First-principles data

Sr2BiGaS5 (Pnma, orthorhombic) by r2SCAN+rVV10 → enthalpy of formation -1.48 eV/atom
La4GaN5 (Cmc21, orthorhombic) by r2SCAN+rVV10 → enthalpy of formation -1.36 eV/atom
CaPbAl4Si4O16 (P-3, trigonal) by r2SCAN+rVV10 → enthalpy of formation -3.10 eV/atom
Ba24PbTh7S56 (Amm2, orthorhombic) by r2SCAN+rVV10 → enthalpy of formation -1.95 eV/atom
NiZn2 (P-3, trigonal) by r²SCAN → enthalpy of formation -0.15 eV/atom
ZnGe8N10 (R-3) by r²SCAN → enthalpy of formation -0.04 eV/atom
NaSrSnSe (F-43m, cubic) by r²SCAN → enthalpy of formation -1.14 eV/atom
NbV3O10 (Pmn21) by r²SCAN → enthalpy of formation -2.56 eV/atom
Zr2Fe (I4/mcm), no spin by r²SCAN → enthalpy of formation 0.06 eV/atom
NdBi15SbOSe10 (Pm, monoclinic) by r2SCAN+rVV10 → enthalpy of formation -0.45 eV/atom
Ca7Cu8ZnO16 (Pmm2, orthorhombic) by HSE06 → enthalpy of formation -1.70 eV/atom
Au2Hf2Ti2N3 (P-3m1, trigonal), non-spin-polarized by r²SCAN → enthalpy of formation -1.38 eV/atom